LaNiAs2 (space group Cmcm, orthorhombic) was studied in r2SCAN meta-GGA, where its elastic stiffness C11 equals 154 GPa, its elastic stiffness C12 equals 80.2 GPa, its elastic stiffness C13 equals 71.9 GPa, its elastic stiffness C22 equals 185 GPa, its elastic stiffness C23 equals 60.8 GPa and its elastic stiffness C33 equals 133 GPa.